Simulation summary

r²SCAN run on CaMgP (I4/mmm) finished: interband threshold energy E_ib = 0.33 eV, opaque-surface solar absorptance α_sol = 64 %, VLT (10 nm film) = 36 %, bandwidth of hyperbolic dispersion = 0.00 eV, average interband contribution to Im(ε) in the 800–2500 nm range = 3.0
r²SCAN run on osmium silicide OsSi2 (C2/m) finished: interband threshold energy E_ib = 0.61 eV, opaque-surface solar absorptance α_sol = 60 %, VLT (10 nm film) = 37 %, bandwidth of hyperbolic dispersion = 0.00 eV, average interband contribution to Im(ε) in the 800–2500 nm range = 2.4
r²SCAN+rVV10 run on calcium copper zinc antimonide Ca2CuZn2Sb3 (P6_3/mmc) finished: interband threshold energy E_ib = 1.44 eV, opaque-surface solar absorptance α_sol = 57 %, VLT (10 nm film) = 19 %, bandwidth of hyperbolic dispersion = 0.00 eV, average interband contribution to Im(ε) in the 800–2500 nm range = 0.44
r²SCAN+rVV10 run on Mo3Te2S4 (P3m1) finished: interband threshold energy E_ib = 0.95 eV, opaque-surface solar absorptance α_sol = 60 %, VLT (10 nm film) = 32 %, bandwidth of hyperbolic dispersion = 0.00 eV, average interband contribution to Im(ε) in the 800–2500 nm range = 2.5
r²SCAN+rVV10 run on CuScGeTe3 (Cmcm) finished: interband threshold energy E_ib = 0.36 eV, opaque-surface solar absorptance α_sol = 55 %, VLT (10 nm film) = 19 %, bandwidth of hyperbolic dispersion = 0.00 eV, average interband contribution to Im(ε) in the 800–2500 nm range = 4.3
r²SCAN run on thallium oxide Tl2O3 (Ia-3) finished: interband threshold energy E_ib = 0.37 eV, opaque-surface solar absorptance α_sol = 79 %, VLT (10 nm film) = 70 %, average interband contribution to Im(ε) in the 800–2500 nm range = 1.9
r²SCAN+rVV10 run on TaTe2 (C2/m) finished: interband threshold energy E_ib = 0.37 eV, opaque-surface solar absorptance α_sol = 59 %, VLT (10 nm film) = 36 %, bandwidth of hyperbolic dispersion = 0.00 eV, average interband contribution to Im(ε) in the 800–2500 nm range = 13
r²SCAN+rVV10 run on Sr2ThHfP4 (P2/m) finished: interband threshold energy E_ib = 0.38 eV, opaque-surface solar absorptance α_sol = 63 %, VLT (10 nm film) = 37 %, bandwidth of hyperbolic dispersion = 0.00 eV, average interband contribution to Im(ε) in the 800–2500 nm range = 6.4
r²SCAN+rVV10 run on Si2Te (Cmcm) finished: interband threshold energy E_ib = 1.02 eV, opaque-surface solar absorptance α_sol = 68 %, VLT (10 nm film) = 54 %, bandwidth of hyperbolic dispersion = 0.15 eV, average interband contribution to Im(ε) in the 800–2500 nm range = 1.0
r²SCAN run on YbH2P2O7 (C2/c) finished: interband threshold energy E_ib = 2.48 eV, opaque-surface solar absorptance α_sol = 93 %, VLT (10 nm film) = 93 %, bandwidth of hyperbolic dispersion = 0.00 eV, average interband contribution to Im(ε) in the 800–2500 nm range = 0.06
r²SCAN+rVV10 run on KAgZrTeSe2 (P21/m) finished: interband threshold energy E_ib = 1.24 eV, opaque-surface solar absorptance α_sol = 70 %, VLT (10 nm film) = 44 %, bandwidth of hyperbolic dispersion = 0.00 eV, average interband contribution to Im(ε) in the 800–2500 nm range = 0.85
r²SCAN run on Cu3PO4 (I-42m) finished: interband threshold energy E_ib = 0.30 eV, opaque-surface solar absorptance α_sol = 87 %, VLT (10 nm film) = 86 %, bandwidth of hyperbolic dispersion = 0.00 eV, average interband contribution to Im(ε) in the 800–2500 nm range = 1.4
r²SCAN run on YScCSe (P-6m2) finished: interband threshold energy E_ib = 0.71 eV, opaque-surface solar absorptance α_sol = 64 %, VLT (10 nm film) = 36 %, bandwidth of hyperbolic dispersion = 0.00 eV, average interband contribution to Im(ε) in the 800–2500 nm range = 4.0
r²SCAN+rVV10 run on AgBiSnSe4 (Imma) finished: interband threshold energy E_ib = 0.63 eV, opaque-surface solar absorptance α_sol = 65 %, VLT (10 nm film) = 49 %, bandwidth of hyperbolic dispersion = 0.00 eV, average interband contribution to Im(ε) in the 800–2500 nm range = 3.8
r²SCAN+U run on CrRuO4 (I41md) finished: interband threshold energy E_ib = 0.39 eV, opaque-surface solar absorptance α_sol = 67 %, VLT (10 nm film) = 61 %, bandwidth of hyperbolic dispersion = 0.00 eV, average interband contribution to Im(ε) in the 800–2500 nm range = 10
r²SCAN run on zirconium titanium nitride ZrTi2N4 (Cmcm) finished: interband threshold energy E_ib = 0.49 eV, opaque-surface solar absorptance α_sol = 64 %, VLT (10 nm film) = 46 %, bandwidth of hyperbolic dispersion = 0.02 eV, average interband contribution to Im(ε) in the 800–2500 nm range = 5.8